According to HISS, the (10-10) surface plane of Pd<sub>2</sub>NiAu [R-3m, no. 166] (4.0 Å film) has a magnetic moment of 0.43 μB/atom.

According to DFT (PBEsol), the (100) surface of MnFeAl [I4mm] (9.3 Å film) (remark: doubtful) has a magnetic moment of 0.54 μB/atom.

According to DFT (PBEsol), the (1 1 0) surface plane of MoMnFeAl [F-43m, no. 216] (4.1 Å film) has a magnetic moment of 0.79 μB/atom.

According to DFT (r2SCAN), the (0 1 0) surface plane of Na<sub>2</sub>Li<sub>2</sub>NpO<sub>5</sub> [Cm, no. 8] (9.0 Å film) has a magnetic moment of 0.10 μB/atom.

At the hybrid DFT (HSE06) level, the (0 1 0) surface plane of Ti<sub>2</sub>TaNbO<sub>8</sub> [Immm, no. 71] (9.9 Å film) shows a magnetic moment of 0.17 μB/atom.

At the LDA+U level, tetragonal Ag2 Si2 Tb1 [I4/mmm] shows a magnetic moment of 1.21 μB/atom.

At the hybrid DFT (HSE06) level, the (110) surface of FeBiO4 [I41md] (9.7 Å film) shows a magnetic moment of 0.50 μB/atom.

According to r2SCAN+rVV10, the (0 1 0) surface plane of BaCuCrTe<sub>3</sub> [P2<sub>1</sub>/m, no. 11] (4.2 Å film) has a magnetic moment of 0.50 μB/atom.

According to HSE03, a (101) film of Mn<sub>3</sub>N<sub>2</sub> (about 11 Å thick) (remark: not the ground state) has a magnetic moment of 1.90 μB/atom.

At the DFT (r2SCAN) level, the (110) surface of Rb2Ni3S4 [Fmmm] (7.5 Å film) shows a magnetic moment of 0.15 μB/atom.

At the hybrid DFT (HSE06) level, Cd<sub>4</sub>FeOTe<sub>4</sub> [I-4, no. 82] shows a magnetic moment of 0.40 μB/atom.

At the PBEsol+SOC level, NaMn3O6 [C2/m] shows a magnetic moment of 0.80 μB/atom.

At the DFT (r2SCAN) level, Li<sub>2</sub>Sc<sub>2</sub>TiRu<sub>3</sub>O<sub>12</sub> [P1, no. 1] shows a magnetic moment of 0.30 μB/atom.

According to r2SCAN+rVV10, the (010) surface of K2VCl3F [Immm] (4.9 Å film) (remark: not the ground state) has a magnetic moment of 0.43 μB/atom.

At the DFT (r2SCAN) level, Hf<sub>3</sub>VS<sub>4</sub>Se<sub>4</sub> [Pm, no. 6] shows a magnetic moment of 0.09 μB/atom.

At the r2SCAN+rVV10 level, the (1 0 0) surface plane of Sr<sub>2</sub>MnO<sub>3</sub>F [P4/nmm, no. 129] (5.7 Å film) (remark: not the ground state) shows a magnetic moment of 0.57 μB/atom.